* InAl3P3Sb (space group Pmm2), using the GaAl3P3Sb cell parameters: HSE06 hybrid DFT theoretical smallest direct gap 1.518 eV
* K2CaPbBr6 (space group R3): HSE06 hybrid DFT lowest optical phonon at the zone centre (negative if imaginary) 39.08 cm⁻¹